First-principles data

hafnium(IV) silicate (space group I4_1/amd), Si vacancy (V_Si), charge 0, spin 1, about C1 symmetry, nucleus: O with 1 O at 1.21 Å and 2 Hf at 2.39 to 2.64 Å, 1.21 Å from the atom with the most spin / r2SCAN on HSE06 geometries (remark: a lower, rearranged state exists; the state is in doubt) / ¹⁷O CQ: -10.9 MHz / net unpaired spin inside the atomic Voronoi polyhedron: 0.736 electrons
4H-carborundum (space group P6_3mc), O-vacancy pair (O_C–V_Si), 4H polytype, charge 0, spin 1, on the hexagonal site of C and the quasi-cubic site of Si, about Cs symmetry, nucleus: O with 3 Si at 1.83 Å, part of the defect, 3.49 Å from the atom with the most spin / r2SCAN on HSE06 geometries / ¹⁷O CQ: 6.79 MHz / net unpaired spin inside the atomic Voronoi polyhedron: 0.002 electrons
m-zirconium(IV) oxide, Sn-on-Zr substitution (Sn_Zr), charge +1, spin 1/2, about C1 symmetry, nucleus: O with 3 Zr at 2.05 to 2.22 Å, 2.65 Å from the atom with the most spin / r2SCAN on HSE06 geometries / ¹⁷O CQ: -2.09 MHz / net unpaired spin inside the atomic Voronoi polyhedron: 0.108 electrons
HfO2 (space group Pca21), vacancy of Hf, charge -3, spin 1/2, about C1 symmetry, nucleus: O with 2 Hf at 2.11 to 2.12 Å and 1 O at 2.20 Å, with the most spin / r2SCAN on HSE06 geometries (remark: this charge is never the stable one; the electron may be partly the host's own) / ¹⁷O CQ: -12.6 MHz / net unpaired spin inside the atomic Voronoi polyhedron: 0.765 electrons
B4 zinc monoxide, Cu-H pair (Cu_Zn–H_i), charge +1, spin 1/2, about Cs symmetry, nucleus: O with 1 Cu at 1.84 Å and 3 Zn at 1.98 to 2.02 Å, 1.84 Å from the atom with the most spin, mean of 2 alike / r2SCAN on HSE06 geometries / ¹⁷O CQ: -1.69 MHz / net unpaired spin inside the atomic Voronoi polyhedron: 0.096 electrons
sinoite (disilicon dinitride oxide), B-H pair (B_Si–H_i), charge +1, spin 1/2, about C1 symmetry, nucleus: O with 1 B at 1.43 Å and 1 Si at 1.64 Å, 2.45 Å from the atom with the most spin / r2SCAN on HSE06 geometries / ¹⁷O CQ: -6.21 MHz / net unpaired spin inside the atomic Voronoi polyhedron: 0.047 electrons
indium gallium zinc oxide (space group P2/m), F-Li pair (F_O–Li_Zn), Ga and Zn ordered in rows, charge +2, spin 1, on the O site with 3 In and 1 Zn at a mean 2.12 Å, about C1 symmetry, nucleus: O with 1 Ga at 1.91 Å, 1 Li at 1.96 Å and 1 Zn at 2.03 Å, with the most spin, mean of 2 alike / r2SCAN on HSE06 geometries / ¹⁷O CQ: -9.97 MHz / net unpaired spin inside the atomic Voronoi polyhedron: 0.681 electrons
c-diindium trioxide, In vacancy (V_In), charge +2, spin 3/2, on the In site with 6 O at a mean 2.19 Å, about C2 symmetry, nucleus: O with 1 O at 1.31 Å and 1 In at 2.47 Å, 3.51 Å from the atom with the most spin, mean of 2 alike / PBEsol on HSE06 geometries (remark: a lower, rearranged state exists; the state is in doubt; the ground state is unsure; not a gapped ground state in this method; the sign means little, as η is near 1) / ¹⁷O CQ: -13.2 MHz
beta-Ga2O3 (space group C2/m), F on O's site next to a vacancy of Ga, charge 0, spin 1, on the Ga site with 4 O at a mean 1.84 Å and the O site with 3 Ga at a mean 1.91 Å, about C1 symmetry, nucleus: O with 2 Ga at 1.98 Å, with the most spin / r2SCAN on HSE06 geometries / ¹⁷O CQ: -14.1 MHz / net unpaired spin inside the atomic Voronoi polyhedron: 0.903 electrons
alpha-aluminum(III) oxide (space group R-3c), vacancy-H pair (V_O–H_i), charge 0, spin 1/2, about C1 symmetry, nucleus: O with 4 Al at 1.80 to 2.02 Å, 2.02 Å from the atom with the most spin / r2SCAN on HSE06 geometries (remark: this charge is never the stable one) / ¹⁷O CQ: 2.00 MHz / net unpaired spin inside the atomic Voronoi polyhedron: 0.083 electrons
α-quartz silicon(IV) oxide, O vacancy (V_O), charge -1, spin 1/2, about C1 symmetry, nucleus: O with 2 Si at 1.60 to 1.62 Å, 3.74 Å from the atom with the most spin / r2SCAN on HSE06 geometries (remark: a lower, rearranged state exists) / ¹⁷O CQ: -5.32 MHz / net unpaired spin inside the atomic Voronoi polyhedron: 0.018 electrons
hafnium zirconate (space group Pc), Ti-on-Hf substitution (Ti_Hf), polar orthorhombic phase, Hf and Zr in alternate (001) planes, charge -1, spin 1/2, about C1 symmetry, nucleus: O with 1 Hf at 2.01 Å, 1 Zr at 2.11 Å and 1 Ti at 2.13 Å, 2.13 Å from the atom with the most spin / r2SCAN on HSE06 geometries / ¹⁷O CQ: 1.61 MHz / net unpaired spin inside the atomic Voronoi polyhedron: 0.014 electrons
anatase TiO2 (space group I41/amd), N on O's site, charge 0, spin 1/2, about C2v symmetry, nucleus: O with 3 Ti at 1.92 to 1.99 Å, 3.12 Å from the atom with the most spin, mean of 2 alike / PBEsol on HSE06 geometries (remark: this charge is never the stable one; the sign means little, as η is near 1) / ¹⁷O CQ: -0.80 MHz
zinc-blende SiGe (space group F-43m), H-O pair (H_i–O_i), an ordered alloy, charge 0, spin 1/2, about Cs symmetry, nucleus: O with 1 Si at 1.63 Å and 1 Ge at 1.85 Å, part of the defect, 2.6 Å from the atom with the most spin / HSE (remark: this charge is never the stable one; the sign means little, as η is near 1) / ¹⁷O CQ: -4.99 MHz / electric field gradient asymmetry parameter: 0.99
hexagonal La2O3 (space group P-3m1), vacancy of O, charge +1, spin 1/2, on the O site with 6 La at a mean 2.73 Å, about D3d symmetry, nucleus: O with 4 La at 2.37 to 2.40 Å, 2.4 Å from the atom with the most spin, mean of 6 alike / r2SCAN on HSE06 geometries / ¹⁷O CQ: -0.41 MHz / net unpaired spin inside the atomic Voronoi polyhedron: 0.002 electrons